formula & space group & case & functional & remark & result \\
\hline
GaAlAs$_2$ in the P-4m2 structure with 3.12% substitution of As by C (6.8×10²⁰ cm⁻³) & - & ordered alloy, periodically repeated neutral dopants, lattice constants fixed at the undoped r2SCAN values, no SOC & TASK on r²SCAN geometries & not checked against measurements & ΔE$_C$ on doping, lowest sublevel of the split edge -0.105 eV; spectral weight of the lowest CBM-derived level 36 %; ΔE$_C$ on doping, 2nd-lowest sublevel of the split edge 0.055 eV; unfolded spectral weight of the second-lowest component of the split conduction band minimum 49 %; 3rd-lowest CBM sublevel shift (doped minus undoped) 0.174 eV; weight of the third-lowest level split from the CBM 13 % \\
theta-Al$_2$O$_3$ & - & complex formed by H at an interstitial site and H at an interstitial site, -1 charge state, S = 1/2, symmetry close to C1 & DD-PBE0 on HSE06 geometries & this charge is never the stable one & total spin population on the Al atoms 0.07 electrons; total spin population on the H atoms 0.52 electrons; total spin population on the O atoms 0.41 electrons \\
(CH$_3$)$_3$CNH$_2$(ads) on Ru(0001) at a preadsorbed hfac coverage of 1.3 nm⁻² & - & 1.59 nm² cell, hfac: hexafluoroacetylacetonate & optB88-vdW//rev-vdW-DF2 & the same calculation in rev-vdW-DF2 missed its lab check on clean surfaces & adsorption energy E$_{ads}$ (negative = bound) -2.16 eV \\
In dangling bond (backed by two As and two O) with Si in place of the In near the interface of Al2O3 on In-terminated InAs(001) & - & InAs side, 1.0 Å from interface 1, i.e. the upper (001) face of InAs with cation termination meeting Al$_2$O$_3$ & TASK & one site in one model; one charge is only metastable; the same calculation in HSE06 missed its lab check & E(+2/+1) − E$_V$, with E$_V$ of InAs 1.16 eV \\
HfO$_4$Zr & Pc & complex formed by Zr-site La and Hf-site Ti, polar orthorhombic phase, Hf and Zr in alternate (001) planes, charge -2, spin 1/2, about C1 symmetry, nucleus: La with 8 O at 2.21 to 2.83 Å, part of the defect, 3.58 Å from the atom with the most spin & r²SCAN on HSE06 geometries & - & net unpaired spin inside the atomic Voronoi polyhedron 0.004 electrons \\
amorphous In-Ga oxide (In:Ga = 2:1) & - & Ga atom (bonded to 4 O; 3.86 Å from the defect) at an O vacancy holding two H (charge 0; as two H on metals; the missing O was bonded to 1 In and 2 Ga; nearest metals Ga at 1.9 Å, Ga at 2.0 Å, In at 2.5 Å, In at 3.1 Å and In at 3.3 Å) & r²SCAN & not checked against measurements; a learned potential made the glass; with the core hole its sign may differ & initial-state gallium 1s core-electron binding energy minus its mean value in the film without defects 0.18 eV; ΔE$_B$(Ga 1s, initial state) with respect to the same site in the defect-free cell 0.15 eV \\
amorphous In-Ga-Zn-O (In:Ga:Zn = 3:1:1) & - & metal with a share of the trapped electrons at an O vacancy holding one H (charge -1; with two electrons trapped on metals) & r²SCAN ΔSCF & not checked against measurements; a learned potential made the glass; without the cell's charged background, about 0.2 eV higher per unit of positive charge; most sites may ionize in a larger cell; some sites aren't minima in HSE06; some sites include a lasting rearrangement of the glass; most sites are probably less stable than at charge +1 & Ga 2p XPS binding-energy shift from the element's average in the defect-free film (mean over 14 Ga-occupied sites) -0.45 eV; lower end of the range of Ga 2p binding-energy shifts ΔE$_b$ at 14 Ga sites (zero at the Ga mean of the film without defects) -0.92 eV; Ga 2p chemical shift with respect to the average Ga 2p binding energy in the defect-free film, highest of 14 sites where that atom is gallium 0.11 eV \\
Al(CH$_3$)(NH$_2$)$_2$ + NH$_3$ → Al(NH$_2$)$_3$ + CH$_4$ (gas-phase protonolysis) & - & - & PW6B95-D3(BJ)//ωB97X-D3(BJ) & - & ΔH$_{rxn}$ at 298 K -82.7 kJ mol⁻¹ \\
clean Si(100)-p(2×2) with buckled dimers & - & N atom (in C12H29N3Ta; bonded to 2 C and Ta; one of 2 alike) of reacted Ta(NtBu)(NEt2)3 (split into C12H29N3Ta (on Si) and C4H10N (on Si)), coverage 0.42 × 10¹⁴ cm⁻² & HSE06 ΔSCF on r²SCAN+rVV10 geometries & not checked against measurements; other products may be lower & core-level N 1s binding-energy shift relative to N bonded to 2 C and Ta in gaseous Ta(NtBu)(NEt2)3 0.84 eV \\
fluorinated monoclinic ZrO2(-111), with 18.0 F per nm² & - & ligand transfer F* + TiCl4 → Cl* + TiFCl3, which hands Cl to a top Zr atom (originally bonded to 5 F and 3 O; already with 1 Cl in place of as many F), 1.33 nm² cell & RPBE//r²SCAN+rVV10 & not checked against measurements; the ligand ends on another atom; the starting surface has a lower form; the surface is metastable, as it has a lower form & energy change from the most tightly bound state found to the separated products -0.52 eV \\
amorphous InGaZnO4 & - & reaction Zn-O + H2 → Zn-H + H-O of one molecule with one Zn-O bond, at one 1.97 Å bond picked for a low transition state, with the attacked Zn bonded to 4 O, and the leaving O to 2 Zn and 2 In at angles of 84°, 113° and 166° to the bond & PBE0-D3(BJ) on r²SCAN+rVV10 geometries & not checked against measurements; a learned potential made the glass; the search is unsure in glasses with a metal & energy of the molecular precursor state relative to the gas-phase molecule plus the empty glass 0.13 eV \\
the reaction SiCl2CH3* → SiClCH3* + Cl* on Mo/Si-terminated tetragonal MoSi2(110) & - & - & optB88-vdW//rev-vdW-DF2 & not checked against measurements & surface reaction energy ΔE, each adsorbate in its own cell -0.20 eV \\